{"formula": "(010)-oriented P2W surface", "sg": "C2/m", "case": "t_film = 9.4 Å", "xc": "DFT-PBEsol", "density of states within about 0.2 eV of the Fermi level [states/eV per atom]": 0.451}
{"formula": "(11-20)-oriented Ag4BaMg2Zn surface", "sg": "R-3m", "case": "t_film = 6.9 Å", "xc": "DFT-HSE06", "density of states within about 0.2 eV of the Fermi level [states/eV per atom]": 0.430}
{"formula": "Mg4Co", "sg": "C2/c", "xc": "DFT-PBEsol", "density of states within about 0.2 eV of the Fermi level [states/eV per atom]": 0.557, "spin polarisation near the Fermi level [%]": -30.48, "largest spin moment on one atom [μB]": 1.012}
{"formula": "Zr3In", "sg": "P63/mmc", "case": "(10-10) surface, 10.8 Å film", "xc": "r2SCAN+D3(BJ)-ATM", "density of states within about 0.2 eV of the Fermi level [states/eV per atom]": 0.888}
{"formula": "(001)-oriented InNZr2 surface", "sg": "Cmcm", "case": "t_film = 9.2 Å", "xc": "TASK", "density of states within about 0.2 eV of the Fermi level [states/eV per atom]": 0.490}
{"formula": "Sc2NiAs", "sg": "Amm2", "case": "(010) surface, 5.5 Å film", "xc": "DFT-HSE06", "density of states within about 0.2 eV of the Fermi level [states/eV per atom]": 0.532}
{"formula": "La2PdAl6", "sg": "P-3m1", "case": "(10-10) surface, 15.7 Å film", "xc": "TASK", "density of states within about 0.2 eV of the Fermi level [states/eV per atom]": 0.474}
{"formula": "CuSrZn3", "sg": "Cmcm", "xc": "r2SCAN+D3(BJ)", "density of states within about 0.2 eV of the Fermi level [states/eV per atom]": 0.539}
{"formula": "InIr4Y5", "sg": "P4/mmm", "xc": "N12", "remark": "doubtful", "density of states within about 0.2 eV of the Fermi level [states/eV per atom]": 0.466}
{"formula": "(100)-oriented Ag4AuIn surface", "sg": "C2/m", "case": "t_film = 4.3 Å", "xc": "DFT-HSE06", "remark": "doubtful", "density of states within about 0.2 eV of the Fermi level [states/eV per atom]": 0.291}
{"formula": "Ni4Au2Si7", "sg": "C2/m", "case": "(001) surface, 14.9 Å film", "xc": "DFT-PBEsol", "density of states within about 0.2 eV of the Fermi level [states/eV per atom]": 0.371}
{"formula": "(11-20)-oriented IrPtRh2 surface", "sg": "R-3m", "case": "t_film = 5.4 Å", "xc": "DFT-HSE06", "density of states within about 0.2 eV of the Fermi level [states/eV per atom]": 1.117}
{"formula": "(110)-oriented Ca2SrZn3 surface", "sg": "P4/mmm", "case": "t_film = 10.4 Å", "xc": "vdW-DF3-opt2", "density of states within about 0.2 eV of the Fermi level [states/eV per atom]": 0.906}
{"formula": "(100)-oriented Cu2O8Ru3 surface", "sg": "C2/m", "case": "t_film = 14.1 Å", "xc": "DFT (LDA)", "density of states within about 0.2 eV of the Fermi level [states/eV per atom]": 0.685, "spin polarisation near the Fermi level [%]": -23.79, "largest spin moment on one atom [μB]": 0.742}
{"formula": "(11-20)-oriented C2SeSnV4 surface", "sg": "P-6m2", "case": "t_film = 4.6 Å", "xc": "HISS", "density of states within about 0.2 eV of the Fermi level [states/eV per atom]": 0.306}
{"formula": "(101)-oriented LaP2Ru2 surface", "sg": "I4/mmm", "case": "t_film = 7.5 Å", "xc": "vdW-DF-cx", "density of states within about 0.2 eV of the Fermi level [states/eV per atom]": 0.794}
{"formula": "BaNi3", "sg": "R-3m", "case": "(10-10) surface, 11.7 Å film", "xc": "DFT-HSE06", "density of states within about 0.2 eV of the Fermi level [states/eV per atom]": 0.431}
{"formula": "(10-10)-oriented Cu2Ti surface", "sg": "P6/mmm", "case": "t_film = 7.3 Å", "xc": "optB86b-vdW", "density of states within about 0.2 eV of the Fermi level [states/eV per atom]": 1.055}
{"formula": "AgRhSr4", "case": "(010) surface slab, thickness t ≈ 14 Å (ordered-cell indices)", "xc": "vdW-DF-C09", "density of states within about 0.2 eV of the Fermi level [states/eV per atom]": 0.591}
{"formula": "Rh2ZnGe", "sg": "P4/mmm", "case": "(110) surface, 8.5 Å film", "xc": "BEEF-vdW", "remark": "doubtful", "density of states within about 0.2 eV of the Fermi level [states/eV per atom]": 0.425}
{"formula": "InPSr", "case": "(100) surface slab, about 7 Å thick, orientation given in the ordered crystal's axes, with calcium in place of the outermost strontium", "xc": "BEEF-vdW", "remark": "doubtful", "density of states within about 0.2 eV of the Fermi level [states/eV per atom]": 0.345}
{"formula": "HfPt2Cu", "sg": "I4/mmm", "case": "(100) surface, 7.9 Å film", "xc": "WC", "density of states within about 0.2 eV of the Fermi level [states/eV per atom]": 0.845}
{"formula": "(110)-oriented AgAl2Mn surface", "sg": "P4/mmm", "case": "t_film = 3.9 Å", "xc": "DFT (LDA)", "remark": "doubtful", "density of states within about 0.2 eV of the Fermi level [states/eV per atom]": 0.617}
{"formula": "VW", "case": "(100) surface slab, approximately 8 Å thick", "xc": "BEEF-vdW", "density of states within about 0.2 eV of the Fermi level [states/eV per atom]": 1.163, "spin polarisation near the Fermi level [%]": 21.52, "largest spin moment on one atom [μB]": 1.319}